With PBEsol+DMFT, we obtain for ordered VS<sub>0.5</sub>Se<sub>1.5</sub> (space group Pmn2<sub>1</sub>, No. 31) a computed band gap of 0.00 eV.
With PBEsol+SOC, we obtain for FeCu (space group P4/mmm, No. 123) a computed band gap of 0.00 eV.
With DFT-PBEsol, we obtain for MnFe<sub>4</sub> (space group C2/m, No. 12) (+3.6% (001) biaxial strain, out-of-plane dimension fixed) a computed band gap of 0.00 eV.
With DFT-HSE06, we obtain for Cu<sub>2</sub>HgSiS<sub>4</sub> (space group I-42m, No. 121) (at 2 GPa) a computed band gap of 1.75 eV.
With SOGGA, we obtain for TaRuCoAl<sub>9</sub> (space group R3, No. 146) a computed band gap of 0.00 eV.
With rVV10, we obtain for LuFe2CoC (space group P4/mmm) a computed band gap of 0.00 eV.
Calculations on CaCoPtSi<sub>2</sub> (space group I-4m2, No. 119) with DFT (LDA) yield a computed band gap of 0.00 eV.
With WC, we obtain for Ni4Ru3Al (space group Pmmm) (+0.75% biaxial strain in the (001) plane) a computed band gap of 0.00 eV.
With DFT-r2SCAN, we obtain for BaCuGa<sub>3</sub> (space group I4mm, No. 107) (biaxially strained by +2.4% in the (001) plane) a computed band gap of 0.00 eV.
With LC-ωPBE, we obtain for ordered Hg<sub>0.2</sub>Zn<sub>0.4</sub>Cd<sub>0.4</sub>S<sub>0.2</sub>Te<sub>0.8</sub> (space group P1, No. 1) (ordered, space group P1, 67% unlike pairs) a computed band gap of 5.94 eV.
Calculations on Y<sub>2</sub>Pt<sub>6</sub>Al (space group C2/m, No. 12) with LDA (VWN) yield a computed band gap of 0.00 eV.
Calculations on Cl (space group Cmce) (+0.75% uniaxial strain along [100]) with GW (G0W0@HSE06) yield a computed band gap of 6.96 eV.